DFT results

r2SCAN meta-GGA predicts that Pt5HgZn4 (P4/mmm) has a phonon-limited resistivity at 300 K along the most conductive direction (r2SCAN) of 3.37 uOhm cm, a resistivity anisotropy ρ$_{max}$/ρ$_{min}$ (r2SCAN) of 1.40, a phonon-limited electrical resistivity at 77 K from the Ziman formula of 0.84 uOhm cm, a temperature coefficient of resistivity (TCR) due to electron-phonon scattering at 300 K, calculated with r2SCAN of 0.347 % per K, a Drude relaxation time at 300 K (r2SCAN) of 23.2 fs and a Drude plasma frequency calculated with r2SCAN of 7.10 eV. r2SCAN meta-GGA predicts that Li$_4$Mg$_2$GaAl (R3m) has a phonon-limited resistivity at 300 K along the most conductive direction (r2SCAN) of 11.38 uOhm cm and a weight resistivity due to phonon scattering (T = 300 K) of 24.5 μΩ cm g/cm³. r2SCAN meta-GGA predicts that Ti$_2$InN MAX phase has a phonon-limited resistivity at 300 K along the most conductive direction (r2SCAN) of 32.80 uOhm cm, a resistivity anisotropy ρ$_{max}$/ρ$_{min}$ (r2SCAN) of 1.09, a phonon-limited resistivity at 77 K from the Ziman formula (r2SCAN) of 2.89 uOhm cm, a temperature coefficient of resistivity (TCR) due to electron-phonon scattering at 300 K, calculated with r2SCAN of 0.424 % per K, a Drude relaxation time at 300 K (r2SCAN) of 12.6 fs and a Drude plasma frequency calculated with r2SCAN of 3.40 eV. r2SCAN meta-GGA gives ErHg3 (P63/mmc) a phonon-limited resistivity at 300 K along the most conductive direction (r2SCAN) of 24.51 uOhm cm. r2SCAN meta-GGA predicts that Ti$_3$BeB$_5$ (R32) has a phonon-limited resistivity at 300 K along the most conductive direction (r2SCAN) of 6.49 uOhm cm, a resistivity anisotropy ρ$_{max}$/ρ$_{min}$ (r2SCAN) of 1.14, a phonon-limited electrical resistivity at 77 K from the Ziman formula of 0.20 uOhm cm, a temperature coefficient of resistivity (TCR) due to electron-phonon scattering at 300 K, calculated with r2SCAN of 0.536 % per K, a Drude relaxation time at 300 K (r2SCAN) of 27.7 fs and a Drude plasma frequency calculated with r2SCAN of 5.11 eV. r2SCAN meta-GGA gives Ti$_5$B$_4$C$_3$ (P$\bar{3}$m1) a phonon-limited resistivity at 300 K along the most conductive direction (r2SCAN) of 12.02 uOhm cm, a resistivity anisotropy ρ$_{max}$/ρ$_{min}$ (r2SCAN) of 1.02, a phonon-limited resistivity at 77 K from the Ziman formula (r2SCAN) of 0.37 uOhm cm, a temperature coefficient of resistivity (TCR) due to electron-phonon scattering at 300 K, calculated with r2SCAN of 0.545 % per K, a Drude relaxation time at 300 K (r2SCAN) of 31.9 fs and a Drude plasma frequency calculated with r2SCAN of 3.56 eV. r2SCAN meta-GGA predicts that Ti$_4$VC$_5$ (I4/m) has a phonon-limited resistivity at 300 K along the most conductive direction (r2SCAN) of 24.53 uOhm cm, a resistivity anisotropy ρ$_{max}$/ρ$_{min}$ (r2SCAN) of 1.18, a phonon-limited resistivity at 77 K from the Ziman formula (r2SCAN) of 1.68 uOhm cm, a temperature coefficient of resistivity (TCR) due to electron-phonon scattering at 300 K of 0.481 % per K, a Drude relaxation time at 300 K (r2SCAN) of 10.5 fs and a Drude plasma frequency calculated with r2SCAN of 4.25 eV. r2SCAN meta-GGA predicts that HoAlB$_4$ (P6/mmm) has a phonon-limited resistivity at 300 K along the most conductive direction (r2SCAN) of 9.10 uOhm cm. r2SCAN meta-GGA predicts that Hf$_2$TiC$_3$ (P$\bar{3}$m1) has a phonon-limited resistivity at 300 K along the most conductive direction (r2SCAN) of 13.55 uOhm cm, a resistivity anisotropy ρ$_{max}$/ρ$_{min}$ (r2SCAN) of 1.07, a phonon-limited resistivity at 77 K from the Ziman formula (r2SCAN) of 0.88 uOhm cm, a temperature coefficient of resistivity (TCR) due to electron-phonon scattering at 300 K of 0.511 % per K, a Drude relaxation time at 300 K (r2SCAN) of 24.8 fs and a Drude plasma frequency calculated with r2SCAN of 3.73 eV. r2SCAN meta-GGA gives PtBe$_4$Al (F$\bar{4}$3m) a phonon-limited resistivity at 300 K along the most conductive direction (r2SCAN) of 16.33 uOhm cm, a resistivity anisotropy ρ$_{max}$/ρ$_{min}$ (r2SCAN) of 1.00, a phonon-limited resistivity at 77 K from the Ziman formula (r2SCAN) of 1.92 uOhm cm, a temperature coefficient of resistivity (TCR) due to electron-phonon scattering at 300 K of 0.448 % per K, a Drude relaxation time at 300 K (r2SCAN) of 11.3 fs and a Drude plasma frequency calculated with r2SCAN of 5.14 eV. r2SCAN meta-GGA gives Ru$_3$OsSi$_4$ (Im$\bar{3}$m) a phonon-limited resistivity at 300 K along the most conductive direction (r2SCAN) of 4.27 uOhm cm, a resistivity anisotropy ρ$_{max}$/ρ$_{min}$ (r2SCAN) of 1.00, a phonon-limited resistivity at 77 K from the Ziman formula (r2SCAN) of 0.61 uOhm cm, a temperature coefficient of resistivity (TCR) due to electron-phonon scattering at 300 K, calculated with r2SCAN of 0.380 % per K, a Drude relaxation time at 300 K (r2SCAN) of 29.4 fs and a Drude plasma frequency calculated with r2SCAN of 6.25 eV. r2SCAN meta-GGA predicts that Sc$_3$SiSe$_2$ (C2/m) has a phonon-limited resistivity at 300 K along the most conductive direction (r2SCAN) of 18.92 uOhm cm, a resistivity anisotropy ρ$_{max}$/ρ$_{min}$ (r2SCAN) of 1.12, a phonon-limited resistivity at 77 K from the Ziman formula (r2SCAN) of 2.28 uOhm cm, a temperature coefficient of resistivity (TCR) due to electron-phonon scattering at 300 K, calculated with r2SCAN of 0.384 % per K, a Drude relaxation time at 300 K (r2SCAN) of 16.7 fs and a Drude plasma frequency calculated with r2SCAN of 3.86 eV. r2SCAN meta-GGA predicts that LiZnGe (P-6m2) has a phonon-limited resistivity at 300 K along the most conductive direction (r2SCAN) of 13.93 uOhm cm, a resistivity anisotropy ρ$_{max}$/ρ$_{min}$ (r2SCAN) of 3.75, a phonon-limited resistivity at 77 K from the Ziman formula (r2SCAN) of 2.82 uOhm cm, a temperature coefficient of resistivity (TCR) due to electron-phonon scattering at 300 K, calculated with r2SCAN of 0.367 % per K, a Drude relaxation time at 300 K (r2SCAN) of 16.1 fs and a Drude plasma frequency calculated with r2SCAN of 4.06 eV. r2SCAN meta-GGA gives Sr$_3$Rh (C2/m) a phonon-limited resistivity at 300 K along the most conductive direction (r2SCAN) of 17.42 uOhm cm, a resistivity anisotropy ρ$_{max}$/ρ$_{min}$ (r2SCAN) of 1.73, a phonon-limited resistivity at 77 K from the Ziman formula (r2SCAN) of 4.99 uOhm cm, a temperature coefficient of resistivity (TCR) due to electron-phonon scattering at 300 K, calculated with r2SCAN of 0.340 % per K, a Drude relaxation time at 300 K (r2SCAN) of 29.5 fs and a Drude plasma frequency calculated with r2SCAN of 2.73 eV. r2SCAN meta-GGA gives Ta4Be2C5 (P-3m1) a phonon-limited resistivity at 300 K along the most conductive direction (r2SCAN) of 24.84 uOhm cm, a resistivity anisotropy ρ$_{max}$/ρ$_{min}$ (r2SCAN) of 3.43, a phonon-limited resistivity at 77 K from the Ziman formula (r2SCAN) of 4.78 uOhm cm, a temperature coefficient of resistivity (TCR) due to electron-phonon scattering at 300 K, calculated with r2SCAN of 0.403 % per K, a Drude relaxation time at 300 K (r2SCAN) of 5.8 fs and a Drude plasma frequency calculated with r2SCAN of 5.10 eV. r2SCAN meta-GGA gives Na$_3$LaTa$_4$O$_{12}$ (Im$\bar{3}$) a phonon-limited resistivity at 300 K along the most conductive direction (r2SCAN) of 23.36 uOhm cm, a resistivity anisotropy ρ$_{max}$/ρ$_{min}$ (r2SCAN) of 1.00, a phonon-limited resistivity at 77 K from the Ziman formula (r2SCAN) of 1.99 uOhm cm, a temperature coefficient of resistivity (TCR) due to electron-phonon scattering at 300 K, calculated with r2SCAN of 0.464 % per K, a Drude relaxation time at 300 K (r2SCAN) of 18.2 fs and a Drude plasma frequency calculated with r2SCAN of 3.39 eV.